Formula	Space group	Case	Method	Result
Cu2ZnSiSe3Te	Cm	neutral Se vacancy (site 1 of 2), 32-atom simulation cell	PBEsol	theoretical largest gap near E_F 0.377 eV; theoretical electronic gap between occupied and empty levels 0.377 eV
RhNiCu2	R-3m	(11-20) slab, film thickness 3.9 Å	PBEsol	magnetic moment per atom 0.2 μ_B/atom
Ni2CuIn	I4/mmm	-	PBEsol	DOS within ~0.2 eV of E_F 0.366 states/eV per atom; mean magnitude of the group velocity on the Fermi surface 6.623 10⁵ m/s; Voigt–Reuss–Hill shear modulus 60.22 GPa; VRH-averaged elastic modulus E 161.1 GPa; stiffness matrix element C11 222.6 GPa; stiffness matrix element C12 124.3 GPa
CaZnGa3	-	(100) thin film, around 8 angstroms thick, outermost calcium swapped out for magnesium	PBEsol	mean nearest-neighbour distance 2.618 Å; out-of-plane distance between the outermost atoms 6.596 Å; d_NN between a substituted site and the rest of the film 2.809 Å